Q: What does r²SCAN + SOC give for electrons in Cu2GaAlTe4 in I-42m (remark: The undoped crystal's own electrons and holes change the coefficient by 10 μV/K or more up to 10¹⁸ per cm³ at 600 K and up to 10¹⁹ at 900 K, and the second set's often at heavier doping and lower temperature too. Those values hang on the gap, and on giving electrons and holes the same relaxation time. r2SCAN usually makes a gap too narrow. HSE06 gives these bands a gap of 0.88 eV)?
A: The peak thermoelectric power factor per relaxation time at 300 K is 4.1 ×10¹⁰ W/(m K² s), the peak thermoelectric power factor per relaxation time at 600 K is 14 ×10¹⁰ W/(m K² s) and the peak thermoelectric power factor per relaxation time at 900 K is 29 ×10¹⁰ W/(m K² s).

Task: estimate the DFT-r2SCAN result for ZnI2O6 in P21 (at 600 K).
Answer: κL ∥ a (within one 100 nm grain) 1.1 W/(m K), grain-interior phonon thermal conductivity parallel to b at 100 nm grain size 0.69 W/(m K) and κL ∥ c (within one 100 nm grain) 1.1 W/(m K)